{"formula": "Cs2S2O6 (cesium dithionate)", "sg": "P63mc, hexagonal", "xc": "HSE", "theoretical band gap [eV]": 7.0}
{"formula": "Sn4Sb", "sg": "R-3m", "xc": "r²SCAN", "300 K resistivity of 8-nm-wide square nanowires calculated with the r²SCAN functional [uOhm cm]": 32.1}
{"formula": "BiMgSb2", "sg": "R-3m, rhombohedral", "xc": "r2SCAN+rVV10", "magnetization M [μB per atom]": 0.0}
{"formula": "Al2Mg3BaSi2O10F2", "sg": "C2, monoclinic", "case": "temperature: 300", "xc": "r²SCAN", "maximum directional lattice thermal conductivity at 300 K from the Boltzmann transport equation with r2SCAN [W m⁻¹ K⁻¹]": 5.99, "isotopically pure average lattice thermal conductivity at 300 K (r2SCAN, BTE) [W m⁻¹ K⁻¹]": 4.62, "four-phonon (4ph) share of scattering among the phonons responsible for heat transport at 300 K from the Peierls–Boltzmann equation in r2SCAN [%]": 10.5, "κ-weighted median phonon MFP (r2SCAN, BTE, 300 K) [nm]": 9.5, "lattice thermal conductivity κa at 300 K from r2SCAN BTE calculations [W m⁻¹ K⁻¹]": 5.91, "κ_lat,b (300 K, BTE, r2SCAN) [W m⁻¹ K⁻¹]": 5.99}
{"formula": "Ba3Th3Cu6Sb8", "sg": "R3", "case": "temperature: 300, bands: hse06, carriers: holes, doping: 19", "xc": "strained cells' stresses (r2SCAN+rVV10)", "longitudinal modulus M passed to AMSET [GPa]": 130}
{"formula": "Y3InO", "sg": "Pm-3m", "case": "temperature: 300", "xc": "self-consistent phonons (a learned potential corrected by r2SCAN, on DFT's structure as the potential relaxed it when warm)", "static frequency of the softest supercell mode at 300 K from SCPH with an r2SCAN-corrected MLIP [cm⁻¹]": 50, "static-limit frequency of the lowest-lying mode that doubles the unit cell, from SCPH at 300 K with a machine-learned potential corrected to the r2SCAN level [cm⁻¹]": 54, "lowest static optical phonon frequency at Γ (SCPH, r²SCAN-corrected potential, 300 K) [cm⁻¹]": 112, "anharmonicity score σ^A with quantum zero-point fluctuations at 300 K from SCPH using an r2SCAN-corrected machine-learned potential": 0.17, "equilibrium volume at 300 K (SCPH, r2SCAN-corrected MLIP) [A^3/atom]": 22.01, "vibrational free energy at 300 K from SCPH with an r2SCAN-corrected potential [meV atom⁻¹]": -23.3}
{"formula": "PdTl2As4Se6S2", "sg": "P-1, triclinic", "xc": "Boltzmann equation in r2SCAN+rVV10", "fraction of the phonon thermal conductivity carried by interband tunneling at 300 K (r2SCAN BTE) [%]": 35.35, "ratio of maximum to minimum directional lattice thermal conductivity at 300 K from the Boltzmann transport equation with the r2SCAN functional": 2.11, "lattice thermal conductivity along the least conductive direction at 300 K (BTE, r2SCAN) [W m⁻¹ K⁻¹]": 0.21, "mean fractional phonon linewidth at T = 300 K from r²SCAN Boltzmann transport calculations [%]": 5.21, "isotropically averaged lattice contribution to the thermal conductivity at 300 K (vdW-corrected r2SCAN) [W m⁻¹ K⁻¹]": 0.33}
{"formula": "InLiGe3", "sg": "I-4, tetragonal", "xc": "r2SCAN, with independent particles", "film k at 365 nm": 3.01, "365 nm refractive index (RI) of the film": 3.69}
{"formula": "BeZnS2", "sg": "I-42d, tetragonal", "xc": "r²SCAN", "magnetization M [μB per atom]": 0.0}
{"formula": "LN-type zinc metatitanate", "xc": "HSEsol", "heat of formation [eV/atom]": -2.6, "expt.": "ZnTiO3 (R-3): formation enthalpy = -309.1 kcal/mol (298 K)"}
{"formula": "CoS", "sg": "F-43m", "xc": "r²SCAN", "density [g cm⁻³]": 4.27, "E_hull (compound itself excluded from the hull) [meV atom⁻¹]": -37, "E_coh [eV/atom]": 4.35, "expt.": "CoS (P63/mmc): density = 5.95 g/cm³, cohesive energy = 4.1 eV per atom"}
{"formula": "15R-zinc sulfide", "case": "(10-11) surface plane", "xc": "r²SCAN", "surface energy per unit area [J/m2]": 0.6}
{"formula": "Ni12MnTi3H4", "sg": "P4/mmm, tetragonal", "xc": "r²SCAN", "remark": "the magnetic order is undecided", "magnetization M [μB per atom]": 0.3}
{"formula": "MnAl12", "sg": "Im-3", "xc": "r²SCAN", "heat of formation [eV/atom]": -0.1}
{"formula": "Re6OsIr", "sg": "P-3m1", "xc": "r²SCAN", "shear elastic modulus [GPa]": 221, "elastic modulus [GPa]": 560}
{"formula": "Cs3Bi2NbV2O12", "sg": "Cc", "xc": "r²SCAN", "shear elastic modulus [GPa]": 20, "elastic modulus [GPa]": 51}